DFT results

the reaction Ru(cyclo[CCHCHCHCH])* → Ru* + cyclo[CCHCHCHCH]* on Ru(10-15) was studied in RPBE//rev-vdW-DF2, where its activation barrier from the adsorbed reactant equals 0.76 eV.
Within rev-vdW-DF2, Rh(C2H4)2(acac)(ads) → Rh(C2H4)2(ads) + acac(ads) on Rh(111) (acac: acetylacetonate) (remark: this method missed its lab check; it probably has a faster way to split) is found to have an activation barrier from the adsorbed reactant of 0.45 eV and an energy of the transition state relative to the gas-phase reactant of -2.02 eV.